At the GGA-PBEsol level, Al2 Ca1 Se4 in I422 (remark: without LO-TO splitting) shows a top zone-centre optical mode of 414 cm⁻¹.
According to r2SCAN+D3(BJ), Ba1 F6 Ti1 in R-3m (remark: without LO-TO splitting) has a top zone-centre optical mode of 622 cm⁻¹.
According to GGA-PBEsol, Mn1 O4 Sr2 in I4/mmm (remark: not the ground state; without LO-TO splitting) has a top zone-centre optical mode of 540 cm⁻¹.
According to GGA-PBEsol, Al1 Cd1 La2 in P4/mmm (remark: without LO-TO splitting) has a top zone-centre optical mode of 205 cm⁻¹.
According to r²SCAN, Cu3Au-type VPt3 (+3% uniaxial strain parallel to [001]) (remark: without LO-TO splitting) has a top zone-centre optical mode of 185 cm⁻¹.
According to GGA-PBEsol, K2TaNbO6 in Imm2 (+2% biaxial strain in the (010) plane, other dimensions held) (remark: without LO-TO splitting) has a top zone-centre optical mode of 870 cm⁻¹.
According to PET-OMat-S (machine-learned potential), Ba3 S6 Y2 in I4/mmm (remark: without LO-TO splitting) has a top zone-centre optical mode of 360 cm⁻¹.
According to GGA-PBEsol, Mg2HgZn3Te6 in P3m1 (remark: without LO-TO splitting) has a top zone-centre optical mode of 283 cm⁻¹.